Compound	Case	Theory	Remark	Lower bound on log10(r_uptake on Cu(111) / r_uptake on ZrO2) at 150 °C	Lower bound on log10(r_uptake on Cu(111) / r_uptake on ZrO2) at 250 °C	Lower bound on log10(r_uptake on Cu(111) / r_uptake on ZrO2) at 350 °C	Upper limit of log10 of the uptake rate on Cu(111) over that on ZrO2 at 150 °C	Upper limit of log10 of the uptake rate on Cu(111) over that on ZrO2 at 250 °C	Upper limit of log10 of the uptake rate on Cu(111) over that on ZrO2 at 350 °C
bare Cu(111) versus hydroxylated monoclinic ZrO2(-111), with 4.5 bridging OH per nm²	initial uptake of dichlorobis(cyclopentadienyl)hafnium with no inhibitor, precursor at 10 Pa	transition-state theory on optB88-vdW//r2SCAN+rVV10 (no better than guessing on published processes)	r2SCAN+rVV10 missed its lab check on sticking probabilities; first steps on ideal surfaces, not a film's selectivity; the limits are for a further step that takes 1 s or no time; this approach missed its lab check on selectivity; uptake on Cu(111) may be too high	-9.2	-10.7	-9.9	-2.0	-1.3	-0.4